Calculated properties

1. surface decomposition of CH₂OH* to HCHO* + H* on the Al termination of Al₃Ta(110): optB88-vdW//rev-vdW-DF2 (remark: not checked against measurements) reaction energy with each species adsorbed separately -0.02 eV
2. clean β-Si₃N₄(0001) surface, etch step HCl(g) → Cl (on 1 Si) + H (on 1 N) (HCl splitting its H-Cl bond, starting over Si and N), lateral cell size: 1.50 nm²: r²SCAN+rVV10 (remark: the surface is metastable, as it has a lower form) position of the slab's highest filled level prior to reaction, with the vacuum level set to zero -6.21 eV, LUMO level of the slab before the etch step (E_vac = 0) -3.33 eV, change in outward dipole moment per cell from the initial surface to the adsorbed products 0.04 e Å
3. alpha-quartz SiO2 (P3221), interstitial H next to interstitial H, charge -1, spin 1/2, about C2 symmetry, nucleus: O with 2 Si at 1.58 to 1.69 Å, 2.61 Å from the atom with the most spin, mean of 2 alike: DFT-HSE06 (remark: this charge is never the stable one) ¹⁷O isotropic hyperfine coupling constant -6.24 MHz, ¹⁷O dipolar hyperfine coupling T (A∥ = a_iso + 2T) -3.59 MHz, e²qQ/h for ¹⁷O -5.39 MHz, electric field gradient asymmetry parameter 0.43, Voronoi spin population of the atom 0.021 electrons, site-projected net spin of s character (PAW sphere) 0.001 electrons
4. the reaction SiH2Cl2* → SiHCl2* + H* on Ru(0001): harmonic transition-state theory on optB88-vdW//rev-vdW-DF2 (remark: the same calculation in rev-vdW-DF2 missed its lab check on barriers; it probably has a faster way to split; no saddle, as the path falls straight to the products; a reactant or product has no intact minimum) base-10 logarithm of the per-site reverse rate constant in s⁻¹ at 300 °C and unit coverages -8.1